1. hexagonal PdLi3H4 (space group #187): PBEsol D_calc 3.28 g/cm3, electronic DOS g(E_F) 0.05 per eV per atom
2. Cs3VO4 (space group I-43m): HSE06 calculated E_g (direct) 5.62 eV
3. orthorhombic SnMg6Si2 (space group #71), spin-paired calculation: r2SCAN D_calc 2.61 g/cm3, atomization energy per atom 2.75 eV per atom
4. NbTe4I (space group C2/m): r2SCAN+D4 minimum splitting between the top two valence bands near the VBM 0.19 eV, effective hole mass m_h* along the direction of smallest mass 0.41 m_e, effective hole mass m_h* along the direction of largest mass 1.76 m_e, energy separation between the highest and second-highest valence bands at the VBM k-point 0.30 eV, in-plane electron effective mass anisotropy ratio (max/min) 7.3, lightest in-plane electron effective mass 0.38 m_e
5. Ba7Sr (space group Im-3m): r2SCAN D_calc 3.41 g/cm3, atomization energy per atom 2.01 eV per atom, electronic DOS g(E_F) 1.14 per eV per atom
6. monoclinic NbO3CN (space group #8): rev-vdW-DF2 total magnetic moment per atom 0.00 μB per atom
7. hexagonal SnAuSb (space group #194): r2SCAN spectral bandwidth of optical hyperbolicity 0.00 eV, C* 1, CIELAB L* 92, a* (+ red, − green) 0.00, b* component in CIE L*a*b* color space -1, minimum plasma energy over polarizations 5.44 eV
8. orthorhombic InTlBr2 (space group #51): r2SCAN avg. in-plane m_h* from r2SCAN 0.27 m_e
9. orthorhombic TlSrAs (space group #62): r2SCAN+rVV10 formation energy per atom -0.81 eV per atom
10. TiGeSi (space group Cmcm): r2SCAN formation energy per atom -0.47 eV per atom
11. DyRh2In (space group Fm-3m): a learned potential, at 300 K with vibrations, on a structure that the potential relaxed and DFT didn't finite-temperature volume V at 300 K (MLIP, vibrations included) 17.76 A^3/atom
12. orthorhombic LaTeCl (space group #62): a calculation of effective masses (r2SCAN on HSE06+D3's structure, without spin-orbit coupling) effective hole mass m_h* along the direction of smallest mass 0.48 m_e, effective hole mass m_h* along the direction of largest mass 2.76 m_e, energy separation between the highest and second-highest valence bands at the VBM k-point 0.23 eV, smallest vertical gap to the next band up among states near the conduction band edge 0.79 eV, minimum splitting between the top two valence bands near the VBM 0.16 eV